Computed values

AsBi3Se3 (space group No. 11), (100) surface, Se-terminated, with Bi beneath, from the bulk band edges
functional: HSE06
ionization potential: 5.2 eV

Ca2Hf7O16 (space group R-3), Al on Hf's site, site 18f at 0.0 0.37 0.89
functional: r2SCAN with HSE06 band edges
emission width at 300 K (electron capture at charge 0): 0.72 eV

PdSeO3 (palladium selenite) (space group No. 11), (100) surface, Se-terminated, with 3 O beneath, from the bulk band edges
functional: HSE06
ionization potential: 5.6 eV

baddeleyite (zirconium oxide), N–Nb complex (N_O–Nb_Zr)
functional: r2SCAN
transition level above valence band (+3/0): 0.77 eV
transition level above valence band (0/-1): 3.66 eV
transition level above valence band (-1/-2): 4.06 eV

La3Co2Zn2 (space group C2/m), (001) surface, ending in La over Zn
functional: r2SCAN
tensile surface stress averaged over directions: 0.3 N/m

4H-silicon carbide, C–O complex (C_Si–O_C)
functional: r2SCAN
lowest energy found relative to the nearest pair (charge +2, 3.61 Å apart): 1.49 eV

Se3TeZn4 (space group No. 160), Zn vacancy defect (Vac_Zn), Wyckoff position 3a (0, 0, 0)
functional: r2SCAN+rVV10 with HSE06 band edges
remark: further charges may be stable
unpaired electrons (charge -1): 1
unpaired electrons (charge -2): 0.00

Cr3GeC (space group Cmcm), (130) surface, ending in Ge over 3 Cr
functional: r2SCAN
tensile surface stress averaged over directions: 2.7 N/m

bixbyite indium sesquioxide (space group No. 206), Ga–O complex (Ga_In–O_i)
functional: HSE06
net spin moment (charge +2): 0 μB
net spin moment (charge +1): 1 μB
net spin moment (charge 0): 0 μB

F8Ge2Hf (space group No. 12), (100) surface, Ge-terminated, with 3 F beneath
functional: r2SCAN+rVV10
surface energy: 0.2 J/m²

zinc-blende BeSe (space group F-43m), interstitial H, in the growth that favours it most
functional: r2SCAN with HSE06 band edges
formation energy with Fermi level at valence band top (charge +1): 1.12 eV
formation energy with Fermi level at valence band top (charge -1): 4.46 eV

BiS2 (bismuth disulfide) (space group No. 12), (31-2) surface, S-terminated, with S and S beneath
functional: r2SCAN+rVV10
surface energy: 0.5 J/m²

Hg3MgTe4 (space group No. 215), (210) surface, terminated by Hg (out of MgHg), with a half layer of Te, a half layer of Hg and 2 Te beneath, from the bulk band edges
functional: r2SCAN+rVV10
electron affinity: 4.8 eV

alpha-quartz silicon dioxide, Cr replacing Si (Cr_Si), defect formation energy minimized over growth conditions
functional: r2SCAN with HSE06 band edges
formation energy with Fermi level in mid gap: 1.38 eV

CsKZrS3 (space group C2/c), Al on Zr's site
functional: HSE06
transition level above valence band (+3/+1): 0.33 eV
transition level below conduction band (+3/+1): 2.67 eV
transition level above valence band (+1/-1): 1.43 eV
transition level below conduction band (+1/-1): 1.57 eV

TaFeP (space group Pnma), (100) surface, ending in Fe over P
functional: r2SCAN
work function: 4.6 eV